1. NH-decorated oxygen vacancy close to the a-SiO2/a-InGaZnO4 interface in model 2, in the amorphous InGaZnO4, 0.5 Å away from interface 1: HSE06 (remark: one site in one model; this method missed its lab check) +1/0 trap level above the valence band edge of amorphous InGaZnO4 1.17 eV